Calculated properties

When rhombohedral ScGeSbTe4 [R3m] (-1% (0001) biaxial strain) is calculated with rVV10 (remark: doubtful), the N(E) within ~0.2 eV of EF is 0.057 states/eV per atom.